Crystal  Space group  Case  Functional  Remark  Result
Ti2Al(10-10) slab  P-62m, no. 189  film thickness 13.0 Å  LDA  doubtful: it includes the strain energy of another functional's geometry  surface energy 2.03 J/m²
SrMg4Ag2  P42/mnm  (001) surface, 11.4 Å film  HSE  doubtful  work function 3.51 eV
CuAgGeS3  P1, no. 1  -  BEEF-vdW  doubtful: it includes the strain energy of another functional's geometry  energy of mixing from Cu2GeS3 and Ag2GeS3 in the Cc structure 8.502 meV/atom
V2Al  I4/mmm  neutral B interstitial, 27-atom cell  GGA-PBEsol  -  density of states within about 0.4 eV of the Fermi level 0.875 states/eV per atom
FrNa2P  Pmmn, no. 59  neutral V_Fr defect, 32-atom host supercell  DD-RSH-CAM  doubtful  calculated widest gap near the Fermi level 0.540 eV; calculated gap between filled and empty levels 0.540 eV
Rh3Al4(0001) slab  R-3m, no. 166  film thickness 20.2 Å  optB86b-vdW  -  work function 4.59 eV
V2Ni3  Cmcm, no. 63  -  MEAM (force field)  -  bulk modulus 205 GPa
lead zirconium oxide  Imma, no. 74  Y_Zr defect, 1-in-6 replacement  r²SCAN+rVV10  -  calculated widest gap near the Fermi level 2.347 eV; calculated gap between filled and empty levels 0.000 eV
Sr2TiOsO6  Fm-3m  N substituting for O, 1 in 18  GGA-PBEsol  -  density of states within about 0.4 eV of the Fermi level 0.393 states/eV per atom
Mo2Ru4CuAl  R-3m  neutral Mo vacancy, 32-atom cell  HSE12  -  density of states within about 0.4 eV of the Fermi level 0.315 states/eV per atom
DySI  Pmmn  sheet, 2 layers  HSE06+D3(BJ)  not the ground state  magnetic moment 1.67 μB per atom
BaCa2LaAg4  R-3m, no. 166  neutral La_Ag defect (next to 6 Ag, 3 Ba, 4 Ca and 1 La), 32-atom supercell, referenced to the pure elements  r²SCAN  -  formation energy 1.63 eV
V4WRu  P4/mmm  -  GGA-PBEsol  -  elastic constant C33 420.7 GPa; elastic constant C44 74.60 GPa; Poisson's ratio (Hill average) 0.334; longitudinal speed of sound in a polycrystal 6.055 km/s; transverse speed of sound in a polycrystal 3.024 km/s; elastic Debye temperature 425.7 K
MnCoPd2Ni8  I4mm  -  MS-B86bl  -  magnetic moment 0.97 μB per atom
Ca2PtPd  Fm-3m  -  BEEF-vdW  -  density of states within about 0.2 eV of the Fermi level 0.245 states/eV per atom; mean Fermi velocity 5.327 10⁵ m/s
AuSbTe  C2/c, no. 15  S_Te defect, 1-in-12 replacement  GGA-PBEsol  -  calculated gap between filled and empty levels 0.033 eV